{"compound": "LaScNiP2", "space_group": "P63mc", "method": "r2SCAN meta-GGA", "ωp [eV]": 0.26, "root-mean-square Fermi velocity [×10⁵ m/s]": 1.70, "lowest plasma frequency ωp [eV]": 0.23, "ħω_p (max) [eV]": 0.27}
{"compound": "InLaBa3O6", "space_group": "R-3c", "method": "r2SCAN meta-GGA", "avg. Bader vol. (Ba) [Å3]": 24.1, "avg. Bader vol. (La) [Å3]": 19.4, "avg. Bader vol. (In) [Å3]": 11.6, "avg. Bader vol. (O) [Å3]": 15.4}
{"compound": "MgNiP", "space_group": "P4/nmm", "method": "r2SCAN meta-GGA", "avg. Bader vol. (Mg) [Å3]": 5.7, "avg. Bader vol. (Ni) [Å3]": 12.1, "avg. Bader vol. (P) [Å3]": 24.1}
{"compound": "AgCuCaGe2", "space_group": "I-4m2", "method": "r2SCAN meta-GGA", "interband contribution to ε2 at 3 eV": 13, "interband contribution to ε2 at 5 eV": 7.0}
{"compound": "Au2Gd", "space_group": "I4/mmm", "method": "r2SCAN meta-GGA", "largest magnetic moment from the spin density integrated over an atomic sphere [Bohr magnetons]": 7.09}
{"compound": "Pd2Y2Si", "space_group": "C2/c", "method": "r2SCAN meta-GGA", "number of electrons in occupied 4d states per Y atom": 2.0, "normalized first moment of the occupied Y 4d projected density of states about EF [eV]": -2.44, "number of electrons in occupied 4d states per Pd atom": 9.3, "normalized first moment of the occupied Pd 4d projected density of states about EF [eV]": -3.62, "number of electrons in occupied 3p states per Si atom": 3.2, "normalized first moment of the occupied Si 3p projected density of states about EF [eV]": -2.87}
{"compound": "Cu2BaSi", "space_group": "Pmmn", "method": "r2SCAN meta-GGA", "Cu NQCC (absolute value) [MHz]": 42.5, "highest Cu NQR frequency [MHz]": 21.3, "electric field gradient Vzz at Si [×10²¹ V/m²]": 0.47, "ηQ(Si)": 0.04}
{"compound": "Al2GaPdSc4", "space_group": "R-3m", "method": "r2SCAN meta-GGA", "E_f [eV atom⁻¹]": -0.59}
{"compound": "Ga6YLa5", "space_group": "Cmmm", "method": "r2SCAN meta-GGA", "remark": "metallic, and in good metals electrons carry most of the heat", "bulk/shear modulus ratio": 1.87, "compressional wave velocity [km/s]": 3.95, "vt [km/s]": 2.21, "average speed of sound [km/s]": 2.46, "Debye temperature [K]": 247, "amorphous limit of the lattice thermal conductivity [W/m-K]": 0.53}
{"compound": "In4AuAg3Sr2", "space_group": "P-4m2", "method": "r2SCAN meta-GGA", "spectral reflectance R(λ) at 450 nm [%]": 61, "spectral reflectance R(λ) at 550 nm [%]": 74, "spectral reflectance R(λ) at 633 nm [%]": 75, "spectral reflectance R(λ) at 650 nm [%]": 75}
{"compound": "Sn2Hg3Cs2S8", "space_group": "P-1", "method": "r2SCAN+rVV10", "number of electrons in occupied 5p states per Sn atom": 2.0, "number of electrons in occupied 3p states per S atom": 4.8, "S 3p-band center vs. VBM (occupied states) [eV]": -1.76}
{"compound": "Ni2MgO4", "space_group": "P-1", "method": "r2SCAN+U", "avg. Bader vol. (Mg) [Å3]": 4.6, "avg. Bader vol. (Ni) [Å3]": 8.6, "avg. Bader vol. (O) [Å3]": 11.8}
{"compound": "CaAl", "space_group": "Cmcm", "method": "r2SCAN meta-GGA", "N(EF) [per eV per atom]": 0.61}
{"compound": "Sn4PtRh2", "space_group": "C2/m", "method": "r2SCAN meta-GGA", "calculated band gap [eV]": 0.00}
{"compound": "TiFeLi2O4", "space_group": "Cc", "method": "r2SCAN+U", "cell volume per atom [Å³/atom]": 9.2}
{"compound": "AuPdY2", "space_group": "P21/m", "method": "r2SCAN meta-GGA", "unscreened Drude plasma frequency ħω_p [eV]": 3.95, "smallest eigenvalue of the unscreened plasma frequency tensor [eV]": 3.15, "lowest plasmon frequency [eV]": 11.99, "localised surface plasmon Q factor (−ε1/ε2) for 633 nm light": 0.54, "opaque-surface solar absorptance α_sol [%]": 39, "daylight transmission at 10 nm thickness [%]": 39}